Calculated properties

| crystal | symmetry | system | theory | remark | surface energy [J/m2] |
|---|---|---|---|---|---|
| orthorhombic As1 Ca2 Cd1 Sb1 | Cmc21, no. 36 | (100) slab, 8.8 Å slab | PBEsol | - | 0.84 |
| Fe2Pt3 | Fdd2 | (100) surface, 6.9 Å film | HSEsol | doubtful: it includes the strain energy of another functional's geometry | 1.73 |